DFT results

RPBE//rev-vdW-DF2 run on dissociation of adsorbed N₂H₄ into adsorbed NH₂NH and H on CO-precovered Ru(0001) (9.8 CO per nm²), simulation cell of 1.02 nm² in the surface plane (remark: any barrier to entering the layer is left out) finished: ETS relative to the gas-phase reactant = 0.45 eV